When AgCuAl₂Te₄ (space group I-42m) is calculated with DFT-HSE06, the directionally averaged hole effective mass (harmonic mean) is 0.295 m0. We ran rMS-RPBEl on K2Ag2TiSe4 (space group C222) and found that its directionally averaged hole effective mass (harmonic mean) is 0.678 m0. When PdPtGe₂S₄Se₂ (space group Cm) is calculated with r2SCAN+rVV10, the directionally averaged hole effective mass (harmonic mean) is 0.909 m0, the maximum phonon frequency at Γ (simulation cell) is 413.6 cm^-1 and the ΔH_mix relative to PtGeS₂Se (C2/m) and PdGeS₂Se (C2/m) is -0.764 meV atom⁻¹. When Ga4BSb5 (space group I-4m2) is calculated with MGGAC, the directionally averaged hole effective mass (harmonic mean) is 0.158 m0. We ran revTPSS on InGaTeS₅ (space group P1) (remark: doubtful) and found that its directionally averaged hole effective mass (harmonic mean) is 1.882 m0. When Hf3Si4C7 (space group R3m) is calculated with DFT-PBEsol (remark: doubtful), the directionally averaged hole effective mass (harmonic mean) is 2.203 m0. When Ba2MgO3 (space group P-3m1) is calculated with DFT-PBEsol, the directionally averaged hole effective mass (harmonic mean) is 1.025 m0. When BSi₂As (space group I-42d) is calculated with vdW-DF2, the directionally averaged hole effective mass (harmonic mean) is 0.254 m0.